| crystal | space group | system | experimental value | theory | remark | result |
|---|---|---|---|---|---|---|
| AgScBaTe$_3$ | Cmcm, orthorhombic | - | - | r²SCAN | doubtful | mean clamped-ion dielectric constant 9.141; directionally averaged long-wavelength refractive index 3.023 |
| In$_3$Na$_2$Br$_4$Cl | C2/m, monoclinic | - | - | GGA-PBEsol | - | mean clamped-ion dielectric constant 5.138; directionally averaged long-wavelength refractive index 2.267 |
| Ti4Pd3PtGe4 | P-43m | - | - | r²SCAN | doubtful | mean clamped-ion dielectric constant 19.36; directionally averaged long-wavelength refractive index 4.399 |
| Ga3BP4 | R3m | -2% uniaxial strain along [0001] | - | r2SCAN+D3(BJ)-ATM | doubtful | mean clamped-ion dielectric constant 9.561; directionally averaged long-wavelength refractive index 3.092 |
| tetragonal BeCdGeS₄ | I4̄, tetragonal | - | - | r2SCAN+D3(BJ) | - | mean clamped-ion dielectric constant 5.605; directionally averaged long-wavelength refractive index 2.368; n$_e$ − n$_o$ -0.031 |
| Ag3AlGa2O6 | C2/m | - | - | GGA-PBEsol | doubtful | mean clamped-ion dielectric constant 6.220; directionally averaged long-wavelength refractive index 2.494 |
| HfCd$_6$O$_8$ | Fm$\bar{3}$m, cubic | on the lattice of Ca6HfO8 | - | r2SCAN+D3(BJ) | doubtful | mean clamped-ion dielectric constant 5.052; directionally averaged long-wavelength refractive index 2.248 |
| Mg2YSbO6 | R-3 | - | - | LDA | - | mean clamped-ion dielectric constant 3.549; directionally averaged long-wavelength refractive index 1.884; n$_e$ − n$_o$ 0.017 |
| PbS$_2$ | Pnnm, orthorhombic | - | - | GGA-PBEsol | doubtful | mean clamped-ion dielectric constant 11.56; directionally averaged long-wavelength refractive index 3.399 |
| HgCdCaF$_6$ | Imm2, orthorhombic | - | - | r2SCAN+D4 | - | mean clamped-ion dielectric constant 2.689; directionally averaged long-wavelength refractive index 1.640 |
| chalcopyrite CuBSe$_2$ | - | +3% uniaxial strain along [110] | - | GGA-PBEsol | doubtful | mean clamped-ion dielectric constant 9.952; directionally averaged long-wavelength refractive index 3.155 |
| AgNa$_3$F$_3$Br | Pm$\bar{3}$m, cubic | - | - | LDA | - | mean clamped-ion dielectric constant 2.750; directionally averaged long-wavelength refractive index 1.658; n$_e$ − n$_o$ 0.000 |
| ordered Sc$_{0.4}$In$_{0.4}$Al$_{0.2}$N | R3m, rhombohedral | at 8 GPa | - | r2SCAN+D3(BJ)-ATM | - | mean clamped-ion dielectric constant 7.472; directionally averaged long-wavelength refractive index 2.733; n$_e$ − n$_o$ -0.034 |
| tetragonal HgTl₂ClF | I4̄m2, tetragonal | - | - | GGA-PBEsol | - | mean clamped-ion dielectric constant 5.205; directionally averaged long-wavelength refractive index 2.281 |
| CdCaBaS$_3$ | Cmcm, orthorhombic | - | - | r²SCAN | - | mean clamped-ion dielectric constant 4.892; directionally averaged long-wavelength refractive index 2.212 |
| ordered Mg$_{0.5}$Zn$_{0.5}$Se$_{0.75}$Te$_{0.25}$ | Cm, monoclinic | - | - | r²SCAN | doubtful | mean clamped-ion dielectric constant 7.581; directionally averaged long-wavelength refractive index 2.753 |
| Tl$_6$AsPO$_8$ | P3, trigonal | - | - | r²SCAN | - | mean clamped-ion dielectric constant 4.257; directionally averaged long-wavelength refractive index 2.063; n$_e$ − n$_o$ 0.049 |
| monoclinic FrK₂I₂Br | Cm, monoclinic | - | - | r²SCAN | - | mean clamped-ion dielectric constant 2.680; directionally averaged long-wavelength refractive index 1.637 |
| BaHfAs2O8 | C2/m | on the lattice of BaHfP2O8 | - | r2SCAN+D3(BJ) | - | mean clamped-ion dielectric constant 3.111; directionally averaged long-wavelength refractive index 1.764 |
| Zn$_3$HgCd$_2$S$_6$ | P3m1, trigonal | +2% biaxial strain in the (10-10) plane | - | r²SCAN | doubtful | mean clamped-ion dielectric constant 6.007; directionally averaged long-wavelength refractive index 2.451 |
| MgCdS2 | Pmmn | - | - | r²SCAN | - | mean clamped-ion dielectric constant 6.162; directionally averaged long-wavelength refractive index 2.482 |
| BiBaLi | P6$_3$/mmc, hexagonal | - | - | GGA-PBEsol | doubtful | mean clamped-ion dielectric constant 13.09; lattice thermal conductivity (κ$_{xx}$ + κ$_{yy}$ + κ$_{zz}$)/3 at room temperature 1.833 W m⁻¹ K⁻¹; 300 K lattice thermal conductivity (LTC) transverse to the c axis 1.854 W m⁻¹ K⁻¹; c-axis lattice thermal conductivity at room temperature 1.790 W m⁻¹ K⁻¹; average κ$_L$ at room temperature (isotopically pure) 1.907 W m⁻¹ K⁻¹; directionally averaged long-wavelength refractive index 3.618 |
| ordered Ga$_{0.5}$Al$_{0.5}$Se | P$\bar{6}$m2, hexagonal | - | - | LDA | doubtful | mean clamped-ion dielectric constant 7.583; directionally averaged long-wavelength refractive index 2.754 |
| SnO$_2$ | C2/m, monoclinic | - | SnO2 (cassiterite, P42/mnm): refractive index = 2.03 (at 589 nm, mean index, natural mineral); SnO2 (rutile, P42/mnm): electronic permittivity = 3.9 | GGA-PBEsol | doubtful | mean clamped-ion dielectric constant 4.351; directionally averaged long-wavelength refractive index 2.086 |
| Mg2Cd3S4Se | R3m | - | - | GGA-PBEsol | doubtful | mean clamped-ion dielectric constant 5.567; directionally averaged long-wavelength refractive index 2.359 |
| ZnGaInO$_4$ | R3m, rhombohedral | -1.5% uniaxial strain along [11-20] | unstrained ZnGaInO4 (phase not stated): electronic permittivity = 3.6 | GGA-PBEsol | doubtful | mean clamped-ion dielectric constant 4.614; directionally averaged long-wavelength refractive index 2.148 |
| GaSc$_3$Ca$_2$Te$_8$ | Pm, monoclinic | - | - | GGA-PBEsol | doubtful | mean clamped-ion dielectric constant 11.09; directionally averaged long-wavelength refractive index 3.330 |
| K$_2$SiCl$_6$ | Fm$\bar{3}$m, cubic | on the lattice of Rb2SiCl6 | - | GGA-PBEsol | - | mean clamped-ion dielectric constant 2.765; directionally averaged long-wavelength refractive index 1.663; n$_e$ − n$_o$ 0.000 |
| NaBC | P6$_3$/mmc, hexagonal | +1.5% biaxial strain in the (0001) plane | - | LDA | doubtful | mean clamped-ion dielectric constant 8.885; directionally averaged long-wavelength refractive index 2.981 |
| GaInZnTe$_4$ | I$\bar{4}$, tetragonal | - | - | GGA-PBEsol | doubtful | mean clamped-ion dielectric constant 11.17; directionally averaged long-wavelength refractive index 3.343 |
| ordered Mg$_{0.5}$Cd$_{0.5}$Se | P1, triclinic | - | - | r²SCAN | - | mean clamped-ion dielectric constant 5.498; directionally averaged long-wavelength refractive index 2.345 |
| Ra2ZrSnO6 | Fm-3m | - | - | r2SCAN+D3(BJ) | - | mean clamped-ion dielectric constant 4.378; directionally averaged long-wavelength refractive index 2.092; n$_e$ − n$_o$ 0.000 |